Calculated properties

WAlS4 (Cmmm) | r2SCAN+SOC | electronic DOS in a window of about ±0.4 eV centered on the Fermi energy: 0.507 states/eV per atom
Mg3Hf3NiPd5 (Cmm2) | PBEsol | electronic DOS in a window of about ±0.4 eV centered on the Fermi energy: 0.588 states/eV per atom | maximum zone-centre vibrational frequency of the computational cell: 268.4 1/cm | ΔH_mix relative to MgHfPd2 (P4/mmm) and MgHfNi2 (P4/mmm): 1.206 meV atom⁻¹
SnPb5Si2 (I-4) | PBEsol | electronic DOS in a window of about ±0.4 eV centered on the Fermi energy: 0.202 states/eV per atom
Sc2Co (I4/mcm) | SCAN+rVV10 | electronic DOS in a window of about ±0.4 eV centered on the Fermi energy: 1.071 states/eV per atom